Calculated properties

| Crystal | Space group | System | Theory | Remark | Result |
|---|---|---|---|---|---|
| a-InGaZnO₄ model prepared by cooling at 270 K/ps | - | O atom (of a hydroxyl; neighbours Zn at 2.05 Å (which has 4 O), In at 2.22 Å (5 O), In at 2.25 Å (6 O); H at 0.966 Å; 0.97 Å from the defect) at interstitial H (charge +1; as a hydroxyl; nearest metals Zn at 2.5 Å, In at 2.8 Å, In at 2.8 Å, Ga at 3.0 Å and In at 3.1 Å), convolved with a 1 eV broadening function, energies calibrated on the observed peak of ZnO | LAK with a full core hole on r2SCAN geometries | not checked against measurements; a learned potential made the glass | O K-edge absorption cross section at the 1st of 4 peaks 1.27 Mb; cross section at the 2nd of 4 maxima in the O K-edge NEXAFS 1.15 Mb; σ_abs at the 3rd of 4 O K-edge peaks 0.62 Mb; maximum cross-section of the 4th of 4 peaks in the O K-edge absorption spectrum 0.46 Mb |
| interphase-boundary diffusion of O along coincidence-matched Ir(111)/β-Si₃N₄(0001) | - | surface cell ratio 25:3, misorientation 30°, ε1 = 3.2% and ε2 = 3.2% in Si₃N₄ | PBEsol | the same calculation in r2SCAN missed its lab check; an idealized interface; metastable, as the host can rebuild around the defect; some host atoms leave their sites in the lowest form | Ea along [1̄01], with any defect formation energy included 2.31 eV; Ea along [12̄1], with any defect formation energy included 2.31 eV; minimum activation energy over directions, referenced to bulk diffusion -0.34 eV; segregation-corrected activation energy difference, Qgb + E_seg − Q_bulk (easiest direction) -4.19 eV |
| CH₃CH₂I* → C₂H₅* + I* on Mo(110) precovered with 10.7 O/nm² | - | supercell area of 1.12 nm² | rev-vdW-DF2 | this method missed its lab check on clean surfaces' barriers; the layer has a lower arrangement that the search missed; the barrier may be too high, as the path starts above the reactants' lowest state; the layer rearranges into a higher form than its reference, and a lower one may exist; any barrier to entering the layer is left out | TS energy vs. gas-phase reactant -0.30 eV |
| zincblende InP | - | gallium dopant on a phosphorus site, charge -1, spin 1/2, about C1 symmetry, nucleus: In with 3 P at 2.55 to 2.58 Å and 1 Ga at 2.68 Å, 2.68 Å from the atom with the most spin | HSE06 | the isotropic part lacks core polarization | smallest-magnitude principal value of the ¹¹⁵In hyperfine tensor 877 MHz; ¹¹⁵In A-tensor principal component (middle in magnitude) 880 MHz; A(¹¹⁵In) principal value (largest in magnitude) 1195 MHz |
| Ge(111)-Cl surface | - | reaction PH3(g) + Cl* → PH2* + HCl(g) (exchange with a surface group; the two bonds swap partners) at a surface Ge atom, 1.25 nm² supercell | HSE06-D3(BJ)//r2SCAN+rVV10 | not checked against measurements; a higher saddle may lie on the way; the saddle covers only a later part of the step; the saddle covers only part of the step | reverse activation energy from the adsorbed products 1.35 eV |
| [MoO₂(C₂O₄)(H₂O)₂](aq) + C₂H₂O₄(aq) = [MoO₂(C₂HO₄)₂(H₂O)](aq) + H₂O | - | ligand, in any protonation state: oxalate | ωB97M-V/SMD//B3LYP-D4 with no outer waters | not checked against measurements, and ωB97M-V/SMD's mean absolute error on binding constants is 9.3 log units | log_10 K (25 °C) -1.7; standard Gibbs free energy of reaction at 25 °C 9.5 kJ mol⁻¹ |
| amorphous Ga-Zn oxide (Ga:Zn = 1:1) | - | O atom (neighbours Ga at 1.83 Å (which has 4 O), Zn at 1.94 Å (4 O), Zn at 1.99 Å (4 O)), defect-free, quenched sample 7, 1 eV broadening, energy scale calibrated to ZnO's measured peak | r2SCAN with half a core hole | such values missed their lab check; a learned potential made the glass | O K-edge XANES onset energy at σ = 0.25 Mb 532.19 eV; O K-edge XAS centroid (528–548 eV) 538.83 eV; position of the 1st of 3 absorption peaks at the O K edge 534.8 eV; energy of the 2nd of 3 maxima in the oxygen K-edge X-ray absorption spectrum 537.0 eV; O K-edge absorption peak energy (3rd of 3 peaks) 540.8 eV |
| monoclinic ZrO2 | P21/c | interstitial W | HSE06 | a lower state may be missing; a further charge may be stable; this method missed its lab check | lower end of the stable charge-state range -2 e |
| amorphous Ga-Zn oxide (Ga:Zn = 1:5) | - | O atom (bonded to 4 Zn at 1.95 to 2.08 Å), defect-free, quenched sample 3 | HSE06 on r2SCAN geometries | such values missed their lab check; a learned potential made the glass | ¹⁷O C_Q 1.77 MHz |
| gas-phase formation of Mo(CH₃O)₂F₄ and HF from Mo(CH₃O)F₅ and CH₃OH by protonolysis | - | - | PW6B95-D3(BJ)//ωB97X-D3(BJ) | the same calculation in ωB97M-V missed its lab check on transition metals' reaction enthalpies | ΔrH(298 K) -28.4 kJ mol⁻¹ |
| hcp Ru (213̄1) twin boundary, Mg segregant | - | solute swapped for a Ru atom 2.4 Å from the plane of the boundary, one per 0.93 nm² of boundary area | r2SCAN | this method missed its lab check | dopant or impurity segregation energy, bulk Ru substitutional site as zero (negative if trapped) -0.46 eV |
| hexagonal La₂O₃ | P3̄m1 | native oxygen interstitial, spin state with total moment 0 μB for defect charge 0 and 1 μB for defect charge -1, metastable form of the defect at charge -1 | HISS | one charge is never the lowest (negative U); from an extrapolated curve; such barriers missed their lab check, and real ones can be far lower | classical electron capture barrier at charge 0 from the configuration coordinate diagram 0.14 eV; Marcus electron-capture barrier, q = 0 0.15 eV |
| clean hexagonal 4H-SiC(112̄0) | - | surface Si atom (bonded to 3 C, and to O of the adsorbate; level with the adsorbate-free surface's top heavy atom) beside reacted EtOH (split into C2H5O (on Si) and H (on C)), coverage 0.93 × 10¹⁴ cm⁻² | r2SCAN ΔSCF on r2SCAN+rVV10 geometries | other products may be lower | Si 2p3/2 binding energy (referenced to the vacuum level of the adsorbate-free surface, calibrated to one measured line) 105.34 eV; EB(Si 2p3/2) − EB(substrate Si 2p3/2) -0.19 eV; initial-state term of ΔEB(Si 2p3/2) relative to the substrate line -0.55 eV; Si 2p3/2 final-state shift vs. the substrate line 0.36 eV |
| cubic Y2O3 | Ia-3 | F on O's site next to Zr on Y's site, charge +1, spin 1/2, on the Y site with 6 O at a mean 2.28 Å, about C1 symmetry, nucleus: O with 4 Y at 2.24 to 2.32 Å, 3.9 Å from the atom with the most spin | HSE06 | - | ¹⁷O A_iso -8.44 MHz; electron–nuclear dipolar coupling constant T for ¹⁷O (A∥ = A_iso + 2T) -1.89 MHz; ¹⁷O quadrupolar coupling constant CQ -0.65 MHz; η 0.59; Voronoi spin population of the atom 0.032 electrons; s-orbital spin population in the atom's PAW sphere 0.001 electrons |
| bimolecular oxidative-addition reaction between RhCl₃(g) and HBr(g) producing RhHBrCl₃(g) | - | - | transition-state theory with Eckart tunneling on PW6B95-D3(BJ)//ωB97X-D3(BJ) | the same calculation in ωB97M-V missed its lab check on rates; a ground state's spin is unsure; needs a change of spin, so may be far slower; may be far slower at low pressure; a path in another spin may be far faster | triplet-channel log₁₀[k∞(100 °C)/(cm³ molecule⁻¹ s⁻¹)] -20.9; triplet-channel log₁₀[k∞(200 °C)/(cm³ molecule⁻¹ s⁻¹)] -19.1; triplet-channel log₁₀[k∞(300 °C)/(cm³ molecule⁻¹ s⁻¹)] -17.9; triplet-channel log₁₀[k∞(400 °C)/(cm³ molecule⁻¹ s⁻¹)] -17.0 |
| GaSb | F4̄3m | constant hydrostatic P = 8 GPa, tension ∥ [111], other σij relaxed, σ and ε referenced to the state under P alone | r2SCAN | - | transverse strain along [11̄0] at 1% tensile strain -0.3 %; transverse strain along [11̄0] at 2.5% tensile strain -0.6 %; transverse strain along [11̄0] at 5% tensile strain -1.2 %; transverse strain along [11̄0] at 7.5% tensile strain -1.7 %; transverse strain along [11̄0] at 10% tensile strain -2.1 %; transverse strain along [11̄0] at 12.5% tensile strain -2.6 % |